Zr5Zn4Al [P4/mmm] by HSE12s (remark: doubtful: it relaxed to a cell whose proportions differ from the given one's by over 8%) → volume per atom 18.7 Å³ per atom
Sn2Ge3Se2Te3 [C2/m] by GGA-PBEsol → volume per atom 25.9 Å³ per atom
NaBaAs [P-62m] by GGA-PBEsol → volume per atom 29.6 Å³ per atom
CrRu6Sn [P4/mmm] by GGA-PBEsol → volume per atom 13.9 Å³ per atom